DFT results

Si6CSn3Ge2 [C2, No. 5] was studied in DFT-HSE06, where its ΔE_mix vs. C2 Si6CGe5 and C2 Si6CSn5 equals 54.65 meV/atom.